First-principles data

- IrZnTeO6 (P-31c): r2SCAN centroid of the Zn-projected phonon DOS 136 cm^-1, centroid of the Ir-projected phonon DOS 200 cm^-1, centroid of the Te-projected phonon DOS 232 cm^-1, centroid of the O-projected phonon DOS 467 cm^-1
- TaInZn2N4 (Pmn21), temperature: 600 K: r2SCAN lattice contribution to the thermal conductivity parallel to a 16 W/m·K, lattice thermal conductivity along [010] 12 W/m·K, lattice thermal conductivity along the c axis 15 W/m·K